r2SCAN+D3(BJ) run on C6H4BCl3N2Te [C2/m, no. 12] finished: mean distance from the Te site to its 2 nearest neighbours = 2.016 Å
HSE06+D3 run on C14H4Te12 [P21] finished: mean distance from the Te site to its 2 nearest neighbours = 2.098 Å